First-principles data

amorphous Al2O3 with 7.2 F per nm², Si atom (bonded to H and 3 C) of intact adsorbed SiHMe3, coverage 0.90 per nm² by PBEsol ΔSCF on r²SCAN+rVV10 geometries (remark: not checked against measurements; one small patch, and a learned potential made the glass; the surface is metastable, as it has a lower form) -> core-level Si 2p3/2 binding-energy shift (relative to Si bonded to H and 3 C in gaseous SiHMe3) 0.94 eV
GaN, N vacancy next to a S-on-N substitution, charge +1, C1 symmetry, local vibrational mode: the 3rd highest of 3, in a phonon gap by HSE06 at r²SCAN's lattice (remark: its lab check passed, but had no case like this) -> harmonic frequency 362 cm-1
hydroxylated monoclinic-phase HfO2 (-111), OH site density 2.3 per nm² terminal plus 2.3 per nm² bridging, reaction O-H* + SiMe3(NHSiMe3) → O-SiMe3* + SiMe3(NH2) (first ligand exchange), 1.31 nm² surface cell by HSE06-D3(BJ)//r²SCAN+rVV10 (remark: r2SCAN+rVV10 missed its lab check on barriers; a higher saddle may lie on the way; other bonds change too; the barrier may be largely the molecule's release from another site) -> TS energy vs. separated reactants -0.63 eV, reverse reaction barrier relative to the adsorbed product state 1.78 eV, overall barrier height, largest energy difference between any state and a later, higher one, counting desorption 1.41 eV
a single Bi adatom on bare β-Si3N4(0001), unreacted with the surface by r²SCAN+rVV10 (remark: this method missed its lab check; the surface is metastable, as it has a lower form) -> adatom adsorption energy vs. free atom, sign chosen so that positive means bound 2.83 eV